Computed values

Formula	Space group	System	Theory	Result
stannite Cu2GeHgS4	I-42m, #121	nitrogen atom occupying a sulfur lattice site, at the chemical potential limit most favorable to the defect	r2SCAN with HSE06 band edges	energy of defect formation with the Fermi level at the gap centre 2.90 eV
Ba2Gd2O5	P4mm	(100) surface, ending in Ba2O2 over Gd2O3, from the bulk band edges	r2SCAN	electron affinity χ 0.8 eV
B1 CaSe	-	lithium interstitial defect	HSE06	(0/1+) CTL above the VBM 2.92 eV; (0/1+) CTL below the CBM 0.05 eV
CsO8P2Sb(0001) slab	P-3, #147	terminated by a half layer of Cs, with O beneath, from the bulk band edges	HSE06	electron affinity χ 1.4 eV